First-principles data

* CaMgNi₂In₄ (space group Amm2): r2SCAN meta-GGA density of states within about 0.4 eV of the Fermi level 0.411 states/eV per atom
* Pd₉AgZn₂ (space group P4/mmm), neutral V_Zn defect, 48-atom cell: DFT (PBEsol) density of states within about 0.4 eV of the Fermi level 0.890 states/eV per atom
* V6WMo (space group P4/mmm), neutral V vacancy (site 2 of 3), 32-atom cell: r2SCAN+SOC density of states within about 0.4 eV of the Fermi level 1.311 states/eV per atom
* Ni₈In₂P (space group P4/mmm), S_P defect, 1 in 4: r2SCAN meta-GGA density of states within about 0.4 eV of the Fermi level 0.753 states/eV per atom
* PdNi3Ga3Al (space group R3), neutral Pd-on-Al antisite, 32-atom cell: r2SCAN meta-GGA density of states within about 0.4 eV of the Fermi level 0.436 states/eV per atom
* Ir₅In₂Sn₅ (space group I4mm), neutral V_Sn defect (site 1 of 2), 36-atom cell: r2SCAN meta-GGA (remark: doubtful: the average over energy may be far from the value at the Fermi level itself, and can even change the other way) density of states within about 0.4 eV of the Fermi level 0.376 states/eV per atom
* Sc₆Si₂Te₃Se (space group P1̄), neutral Sc_Si defect, 36-atom cell: r2SCAN+SOC density of states within about 0.4 eV of the Fermi level 0.504 states/eV per atom
* Pb2TiNbO6 (space group P4/mmm), Hf substituting for Ti, 1 in 4: HSE12s density of states within about 0.4 eV of the Fermi level 0.254 states/eV per atom
* HfZrIn₂N₄ (space group Imma): HSE06 hybrid DFT density of states within about 0.4 eV of the Fermi level 0.141 states/eV per atom
* Nb₂Rh₂In (space group I4/mmm): DFT (PBEsol) (remark: doubtful: the average over energy may be far from the value at the Fermi level itself, and can even change the other way) density of states within about 0.4 eV of the Fermi level 0.808 states/eV per atom
* Ca₂Cu₇Al₃ (space group P2/m): r2SCAN meta-GGA density of states within about 0.4 eV of the Fermi level 0.414 states/eV per atom
* NbB2 (space group P-3m1), Se substituting for B, 1 in 36: HSE06 hybrid DFT density of states within about 0.4 eV of the Fermi level 0.331 states/eV per atom
* Ti₆ZnAs₂ (space group P31m): WC density of states within about 0.4 eV of the Fermi level 0.809 states/eV per atom
* NiO (space group I4/mmm): vdW-DF density of states within about 0.4 eV of the Fermi level 0.492 states/eV per atom, spin polarisation near the Fermi level -11.02 %, largest spin moment on one atom 1.536 μB [observed: NiO (rock salt, Fm-3m): ordered moment 2 μB (for Ni)]
* CaCu5-type lanthanum pentanickel, Zn_Ni defect (6-fold site), 10% Zn: LDA (VWN) density of states within about 0.4 eV of the Fermi level 1.050 states/eV per atom, net spin moment of the cell 0.000 μB, largest spin moment on one atom 0.000 μB
* Ti₃Pd₂PtIn₃ (space group P6̄2m): BEEF-vdW density of states within about 0.4 eV of the Fermi level 0.723 states/eV per atom, spin polarisation near the Fermi level 12.06 %, largest spin moment on one atom 0.464 μB
* Ta4SiSe8 (space group F-43m): optB88-vdW density of states within about 0.4 eV of the Fermi level 0.586 states/eV per atom
* Hf5Ge3 (space group P63/mcm): r2SCAN meta-GGA density of states within about 0.4 eV of the Fermi level 0.457 states/eV per atom
* Mo3B2 (space group P4/mbm), Y substituting for Mo (6-fold site), 1 in 18: DFT (PBEsol) density of states within about 0.4 eV of the Fermi level 0.499 states/eV per atom
* MgHfNi4 (space group F-43m): HSE06 hybrid DFT density of states within about 0.4 eV of the Fermi level 0.474 states/eV per atom
* Sr₂PdSn₃ (space group Fmmm), Li_Pd defect, 1 in 4: r2SCAN meta-GGA density of states within about 0.4 eV of the Fermi level 0.398 states/eV per atom
* Sc₄Rh₂CoZn (space group R3̄m), La_Sc defect (next to 1 Co, 4 Rh, 6 Sc and 3 Zn), 1 in 16: optB88-vdW density of states within about 0.4 eV of the Fermi level 0.577 states/eV per atom
* L12 CrPt3 (space group Pm-3m), Ge substituting for Pt, 4.17% Ge: HSEsol (remark: doubtful: the cells may be in different spin or electronic states, so their differences needn't come from the stated change) density of states within about 0.4 eV of the Fermi level 0.533 states/eV per atom, spin polarisation near the Fermi level 31.36 %, net spin moment of the cell 25.75 μB, largest spin moment on one atom 3.441 μB
* Hf₇NbRh₂Zn₂ (space group P4mm), middle pair: HISS density of states within about 0.4 eV of the Fermi level 0.451 states/eV per atom